{"compound": "rhombohedral YGaAl2O6", "space_group": "R3", "method": "DFT-PBEsol", "density [g/cm³]": 5.118, "mean distance to the nearest neighbour [Å]": 1.933, "lattice constant a [Å]": 5.104, "lattice constant c [Å]": 13.31, "mean distance from the Y site to its 6 nearest neighbours [Å]": 2.283}
{"compound": "Au2As2S3TeSe2", "space_group": "Cm", "method": "DFT-PBE", "density [g/cm³]": 5.534, "mean distance to the nearest neighbour [Å]": 2.405, "lattice constant a [Å]": 10.36, "lattice constant b [Å]": 8.096, "lattice constant c [Å]": 8.363, "β of the conventional cell [°]": 127.6}
{"compound": "CdO", "space_group": "P42/mnm", "method": "DFT-PBE", "density [g/cm³]": 5.963, "mean distance to the nearest neighbour [Å]": 2.200, "lattice constant a [Å]": 6.238, "lattice constant c [Å]": 3.676, "mean distance from the Cd site to its 4 nearest neighbours [Å]": 2.232, "expt.": "CdO (Fm-3m): density 8.15 g/cm³ (293 K, crystalline)"}
{"compound": "orthorhombic ordered AgIn0.5Al0.5Se2", "space_group": "Fmm2", "method": "DFT-PBEsol", "density [g/cm³]": 5.455, "mean distance to the nearest neighbour [Å]": 2.487}
{"compound": "GaBAsSb", "space_group": "R3m", "system": "at 1 GPa", "method": "DFT-PBE", "density [g/cm³]": 5.756, "mean distance to the nearest neighbour [Å]": 2.269, "mean distance from the B site to its 4 nearest neighbours [Å]": 2.104}
{"compound": "hexagonal BiVS4", "space_group": "P-6m2", "method": "PBE+D3(BJ)", "density [g/cm³]": 5.354, "mean distance to the nearest neighbour [Å]": 2.569, "lattice constant a [Å]": 3.408, "lattice constant c [Å]": 11.97, "mean distance from the S site to its 3 nearest neighbours [Å]": 2.569}
{"compound": "cubic MnZn4", "space_group": "Im-3m", "method": "DFT-PBEsol", "remark": "not the ground state", "density [g/cm³]": 5.889, "mean distance to the nearest neighbour [Å]": 2.438, "lattice constant a [Å]": 5.630, "mean distance from the Zn site to its 2 nearest neighbours [Å]": 2.438}
{"compound": "Co2PtPd5", "space_group": "P4/mmm", "method": "DFT-PBEsol", "density [g/cm³]": 12.77, "mean distance to the nearest neighbour [Å]": 2.686, "lattice constant a [Å]": 3.800, "lattice constant c [Å]": 7.608, "mean distance from the Co site to its 12 nearest neighbours [Å]": 2.688}